First-principles data

Within r2SCAN+rVV10, the reaction W-O + H2 → W-H + H-O of one molecule with one W-O bond in amorphous-phase WO₃ (at one 2.02 Å bond picked as typical, with the attacked W bonded to 5 O, and the leaving O to 2 W at an angle of 170° to the bond) (remark: a learned potential made the glass; its cells are open ones, with large voids; reducing the cations instead may be far more favourable; rough, as the saddle's unstable mode wasn't resolved; the attacked bond doesn't fully break) is found to have a zero-point correction to the transition-state energy (relative to the free gas and the empty glass) of 0.16 eV.